{"formula": "CuAgZn4", "sg": "P4/mmm", "xc": "DFT (r2SCAN)", "interband ε2 (0.5 eV)": 37, "interband ε2 (0.75 eV)": 23, "interband ε2 (1 eV)": 11, "interband ε2 (1.25 eV)": 5.6, "interband ε2 (1.5 eV)": 13, "interband ε2 (2 eV)": 20}
{"formula": "Pd₂CaSr₂", "sg": "#127", "xc": "DFT (r2SCAN)", "resistivity times mean free path along worst axis [×10⁻¹⁶ Ω m²]": 73.4}
{"formula": "MgSnVF6", "sg": "P-31c", "xc": "r²SCAN+U", "Curie temperature [K]": 0.48, "mean field temperature [K]": 0.59, "Curie Weiss temperature [K]": 0.59, "magnon bandwidth [meV]": 0.19, "spin wave stiffness [meV Å²]": 1.0, "exchange stiffness [pJ/m]": 0.01}
{"formula": "Ag₂Rb₃Br₇", "sg": "#139", "xc": "r²SCAN+rVV10", "unscreened plasma energy of free electrons [eV]": 2.39, "least unscreened plasma energy over polarisations [eV]": 0.29, "lowest plasmon [eV]": 1.69, "width of clear window above plasmon [eV]": 0.00, "sunlight absorbed by an opaque piece [%]": 66, "daylight through a 10 nm film [%]": 91}
{"formula": "Al₃RhTi₂", "sg": "#194", "xc": "DFT (r2SCAN)", "states at the Fermi level [per eV per atom]": 0.44}
{"formula": "PtMg₇Ge₂", "sg": "#156", "xc": "DFT (r2SCAN)", "states at the Fermi level [per eV per atom]": 0.21}
{"formula": "CuMoTiHf", "sg": "#99", "xc": "DFT (r2SCAN)", "states at Fermi level with spin-orbit coupling [per eV per atom]": 0.87}
{"formula": "Ca2La2MgTi3O12", "sg": "P1", "xc": "r²SCAN shifted to the HSE06 gap", "refractive index at 589 nm (at 38° from b)": 2.21, "refractive index at 589 nm (nearly perpendicular to the bc plane)": 2.23, "refractive index at 589 nm (at 38° from c)": 2.24}
{"formula": "VRbSe₂", "sg": "#70", "xc": "r²SCAN+rVV10", "mean Bader basin volume (Rb) [Å³]": 29.4, "mean Bader basin volume (V) [Å³]": 12.4, "mean Bader basin volume (Se) [Å³]": 39.7}
{"formula": "BaNi2Ga9", "sg": "P6/mmm", "xc": "DFT (r2SCAN)", "mean Bader charge (Ba) [e]": 1.24, "mean Bader charge (Ni) [e]": -0.64, "mean Bader charge (Ga) [e]": 0.00}
{"formula": "CuPd₁₄Ti", "sg": "#123", "xc": "DFT (r2SCAN)", "interband ε2 (3 eV)": 12, "interband ε2 (5 eV)": 5.6}
{"formula": "Y2Al3Sn4", "sg": "Cmce", "xc": "DFT (r2SCAN)", "states at the Fermi level per eV per atom of its element (Y 4d)": 0.48, "states at the Fermi level per eV per atom of its element (Al 3p)": 0.15, "states at the Fermi level per eV per atom of its element (Sn 5s)": 0.044, "states at the Fermi level per eV per atom of its element (Sn 5p)": 0.20}